Simulation summary

4H-SiC (P63mc), In on C's site, 4H polytype, hexagonal (h) C site, charge +2, 3 unpaired electrons, no free-carrier scattering, 1e20 defects/cm³ / PBEsol (partly with r²SCAN force constants) + T-matrix and Boltzmann transport (remark: the same calculation in r2SCAN missed its lab check on dopants that give free carriers; leaves out scattering by the defect's spin or reorientation; from a small supercell, whose images affect the defect strongly) / average defect scattering rate of 2 THz phonons from mass contrast alone: 1.5 ns⁻¹ / average defect scattering rate of 3 THz phonons from mass contrast alone: 12 ns⁻¹ / average defect scattering rate of 4 THz phonons from mass contrast alone: 95 ns⁻¹ / average defect scattering rate of 6 THz phonons from mass contrast alone: 230 ns⁻¹ / average defect scattering rate of 8 THz phonons from mass contrast alone: 71 ns⁻¹ / average defect scattering rate of 12 THz phonons from mass contrast alone: 82 ns⁻¹